DFT results

crystal  space group  functional  result
Sr3MgCoO6  C2/c  r²SCAN+U and HSE06  high-frequency dielectric constant 4.24; vibrational part of the static dielectric constant 7.86; refraction index 2.06; optical birefringence 0.045; sub-gap reflectivity R 0.120; electronic polarizability 17.5 Å³ per formula unit
LaTeCl  P4/nmm  r²SCAN and r²SCAN+rVV10  high-frequency dielectric constant 7.50; vibrational part of the static dielectric constant 9.03; refraction index 2.74; optical birefringence 0.236; sub-gap reflectivity R 0.216; electronic polarizability 13.9 Å³ per formula unit
Ag4MgF6  P4/mnc  DFT-HSE06  high-frequency dielectric constant 2.88; refraction index 1.70; optical birefringence 0.036; sub-gap reflectivity R 0.067; electronic polarizability 14.0 Å³ per formula unit
CsTmS2  P6_3/mmc  r²SCAN and r²SCAN+rVV10  high-frequency dielectric constant 4.68; vibrational part of the static dielectric constant 6.41; refraction index 2.16; optical birefringence 0.106; sub-gap reflectivity R 0.135; electronic polarizability 14.5 Å³ per formula unit
Be2GeSiN4  I-4  DFT-r2SCAN  high-frequency dielectric constant 4.60; vibrational part of the static dielectric constant 4.12; refraction index 2.14; optical birefringence 0.017; sub-gap reflectivity R 0.132; electronic polarizability 9.11 Å³ per formula unit
CaPO3  P21/c  DFT-HSE06  high-frequency dielectric constant 2.48; refraction index 1.57; optical birefringence 0.086; sub-gap reflectivity R 0.050; electronic polarizability 6.05 Å³ per formula unit
MnC4N6 (manganese dicyanamide)  P4_2/mnm  r²SCAN and HSE06  high-frequency dielectric constant 2.58; vibrational part of the static dielectric constant 1.86; refraction index 1.61; optical birefringence 0.425; sub-gap reflectivity R 0.054; electronic polarizability 15.0 Å³ per formula unit
MnTa3(PO4)6  P1  r²SCAN+U and HSE06  high-frequency dielectric constant 2.99; vibrational part of the static dielectric constant 6.47; refraction index 1.73; optical birefringence 0.041; sub-gap reflectivity R 0.071; electronic polarizability 45.3 Å³ per formula unit